Simulation summary

wurtzite AlP; DFT (PBEsol); elastic constant C44 36.15 GPa; highest zone-centre vibration of the computed cell 434.1 cm⁻¹; Poisson's ratio (Hill average) 0.282; longitudinal speed of sound in a polycrystal 7.872 km/s; transverse speed of sound in a polycrystal 4.337 km/s; elastic Debye temperature 526.4 K [expt.: AlP (F-43m): Debye temperature 687 K (300 K)]
Hg₄S₂SeTe (Cm, #8); PBEsol+D3(BJ); energy of formation -0.20 eV per atom